Calculated properties

GdIr2 (Fd-3m), (100) surface, ending in half a plane of Ir over Gd / r2SCAN / surface energy 2.1 J/m2
Si2(CN2)N2 (Aea2), C and N on each other's sites, charge: 0 / r2SCAN / energy to exchange two nearby atoms 2.93 eV
CdZn3S4 (P-43m), F on S's site, in the growth that favours it most / r2SCAN with HSE06 band edges (remark: further charges may be stable) / formation energy with Fermi level in mid gap 0.78 eV
orthorhombic Li$_{5}$NBr$_{2}$(0 0 1) surface (Immm, No. 71), outermost layer Br, subsurface 2 Li / r2SCAN / tensile surface stress averaged over directions 0.3 N/m
tetragonal OsGa$_{3}$ (P4$_{2}$/mnm, No. 136), C$_\text{Ga}$ center, Wyckoff position 4c at (0, 0.5, 0) / DD-RSH-CAM / transition level above valence band (+1/0) 0.93 eV / transition level below conduction band (+1/0) 0.01 eV
black phosphorus (P), Se$_\text{P}$ center, at the allowed chemical potentials that minimize its formation energy / r2SCAN+rVV10 with HSE06 band edges / formation energy with Fermi level in mid gap 1.36 eV
defect chalcopyrite ZnGa2Te4 (I-4), Te on Zn's site / HSE06 / transition level above valence band (-1/-2) 1.49 eV / transition level below conduction band (-1/-2) 0.32 eV
Cu2Mg(PO4)2 (P1), (100) surface, ending in half a plane of Cu over O, O and Mg, from the bulk band edges / r2SCAN / electron affinity 5.4 eV
B-phase VO$_{2}$(1 0 0) surface, outermost layer O, subsurface V and 2 O / r2SCAN / tensile surface stress averaged over directions -1.2 N/m
orthorhombic Na$_{2}$PdO$_{2}$ (Immm, No. 71), substitutional vanadium impurity at the Pd site / r2SCAN with HSE06 band edges / unpaired electrons (charge +1) 0.00 / unpaired electrons (charge 0) 1
orthorhombic Li$_{4}$Ce$_{3}$Ge$_{4}$(1 0 0) surface (Immm, No. 71), outermost layer Li$_{4}$Ce$_{3}$Ge$_{4}$, subsurface Li$_{4}$Ce$_{3}$Ge$_{4}$ / r2SCAN / work function 3.0 eV
orthorhombic BaAgScTe$_{2}$Se (Cmcm, No. 63), Va$_\text{Se}$ center / r2SCAN+rVV10 with HSE06 band edges (remark: further charges may be stable; By its imaginary polar vibration the perfect crystal would distort at 0 K, and these numbers are for the undistorted form) / unpaired electrons (charge +2) 0.00 / unpaired electrons (charge +1) 1 / unpaired electrons (charge 0) 0.00
orthorhombic Eu$_{2}$SiN$_{3}$(0 1 0) surface (Cmce, No. 64), outermost layer Eu, subsurface N / r2SCAN / moment within spheres of topmost atoms (Eu) 6.48 μB
hexagonal BN (P6$_{3}$/mmc, No. 194), interstitial Cl (Cl$_\text{i}$) diffusion, hexagonal, charge state +1 / r2SCAN (remark: The lowest form's or the saddle's largest moves, in the smaller cell and then in HSE06, add up to over 0.8 Å, so HSE06's value is less sure) / migration barrier (within the (0 0 1) plane) 0.11 eV
Bi4Nb2O11 (P-1), (101) surface, ending in 2 O (out of BiO2) over Bi (out of BiO2) and Bi, from the bulk band edges / HSE06 / electron affinity 2.7 eV
LaAlO$_{3}$, interstitial Cl (Cl$_\text{i}$) diffusion, rhombohedral, charge state -1 / r2SCAN (remark: The lowest form's or the saddle's largest moves, in the smaller cell and then in HSE06, add up to over 0.8 Å, so HSE06's value is less sure; this method missed its lab check) / migration barrier (in all three dimensions) 1.05 eV
rhombohedral La$_{2}$GeI$_{2}$ (R-3m, No. 166), substitutional vanadium impurity at the La site, at the allowed chemical potentials that minimize its formation energy / r2SCAN+rVV10 with HSE06 band edges (remark: further charges may be stable) / formation energy with Fermi level in mid gap 2.35 eV
monoclinic Ba$_{2}$Pd$_{2}$Ga$_{3}$(0 0 1) surface (C2/m, No. 12), outermost layer Ga, subsurface Ba / r2SCAN / outer atoms move out from slab middle (Ga) -0.53 Å
tetragonal InF(0 0 1) surface (P4/nmm, No. 129), outermost layer In, subsurface 2 F / r2SCAN+rVV10 / cleavage energy 31.6 meV/Å² / tensile surface stress averaged over directions 0.0 N/m
monoclinic SrGa$_{2}$Ge$_{2}$O$_{8}$ (P2$_{1}$/c, No. 14), Va$_\text{Ga}$ center, Wyckoff position 4e at (0.43, 0.08, 0.73) / r2SCAN with HSE06 band edges (remark: further charges may be stable) / unpaired electrons (charge +2) 1 / unpaired electrons (charge +1) 0.00 / unpaired electrons (charge 0) 1 / unpaired electrons (charge -1) 0.00 / unpaired electrons (charge -3) 0.00
monoclinic HfZrO$_{4}$ (Pc, No. 7), Mg$_\text{Hf}$–Al$_\text{Hf}$, chemically ordered alloy / HSE06 (remark: the host may rearrange around Al_Hf–Mg_Hf(+1); a lower state of Al_Hf–Mg_Hf(+1) may be missing; the host may rearrange around Al_Hf(+1); the host may rearrange around Mg_Hf(+1); a lower state of Mg_Hf(+1) may be missing) / binding energy (positive if they attract) (Fermi level at the host's own trapped hole's level) 1.31 eV
ZnBe2Te3 (Cc), (101) surface, ending in Te over ZnBe2Te / r2SCAN / mean surface energy 0.39 J/m² / empty surface states below conduction bottom 0.27 eV / mean tensile surface stress averaged over directions 0.3 N/m
ZnSnSb2 (I-42d), Sn on Zn's site / r2SCAN+rVV10 with HSE06 band edges (remark: further charges may be stable) / transition level above valence band (+2/+1) 0.53 eV / transition level below conduction band (+2/+1) 0.04 eV
monoclinic PdPt$_{2}$F$_{9}$(1 1 -2) surface (C2, No. 5), outermost layer PtF, subsurface F, from the bulk band edges / r2SCAN / electron affinity 7.3 eV
cubic CaIn$_{2}$O$_{4}$ (Fd-3m, No. 227), F$_\text{O}$ center / HSE06 / transition level above valence band (+1/0) 3.51 eV / transition level below conduction band (+1/0) 0.05 eV
monoclinic HfO$_{2}$ (P2$_{1}$/c, No. 14), Ti$_\text{Hf}$–Al$_\text{Hf}$ / HSE06 / transition level above valence band (0/-1) 0.87 eV / transition level below conduction band (0/-1) 4.82 eV / transition level above valence band (-1/-2) 3.99 eV / transition level below conduction band (-1/-2) 1.70 eV / transition level above valence band (-2/-3) 5.38 eV / transition level below conduction band (-2/-3) 0.30 eV
trigonal HgSnSe(0001) surface (P3m1, No. 156), outermost layer Hg, subsurface Sn / r2SCAN+rVV10 / work function 3.3 eV
LaGaTe2 (P21/m), Sb on Te's site, site 2e at 0.72 0.25 0.93 / HSE06 (remark: further charges may be stable) / transition level above valence band (+1/-1) 0.20 eV / transition level below conduction band (+1/-1) 1.32 eV
monoclinic InGaZnO$_{4}$ (P2/m, No. 10), Va$_\text{O}$–Va$_\text{O}$, chemically ordered alloy / HSE06 (remark: v_O–v_O(+4) may not be converged; shallow levels aren't counted) / highest stable charge 4 e
Ca2B6O11 (P21/c), Be on B's site, site 4e at 0.01 0.25 0.99 / HSE06 (remark: further charges may be stable) / transition level above valence band (0/-1) 1.25 eV / transition level below conduction band (0/-1) 6.27 eV
orthorhombic CaZr$_{2}$TeO$_{8}$ (Cmmm, No. 65), Al$_\text{Zr}$ center / r2SCAN with HSE06 band edges / transition level above valence band (+1/0) 1.42 eV / transition level below conduction band (+1/0) 2.52 eV / transition level above valence band (0/-1) 1.49 eV / transition level below conduction band (0/-1) 2.45 eV
AgAl$_{0.875}$Ga$_{0.125}$Se$_{2}$ (I-42d, No. 122), randomly substituted solid solution / r2SCAN / volume 25 Å³/atom